Computed values

orthorhombic RuSiZr (space group Ima2, orthorhombic) by PET-MAD-S 1.6 (machine-learned potential) -> total energy with respect to the P-62m structure -4.50 meV atom⁻¹
rhombohedral LiNi<sub>5</sub> (space group R32, rhombohedral) by DFT-LDA (remark: doubtful: it includes the strain energy of another functional's geometry) -> total energy with respect to the P-62m structure -8.61 meV atom⁻¹